According to r²SCAN, Ti3O5 (space group C2/m) (+1% biaxial strain in the (100) plane) has a distance from oxygen to the furthest atom in its first coordination sphere of 2.171 Å and an out-of-plane strain normal to (100) of -1.051 %.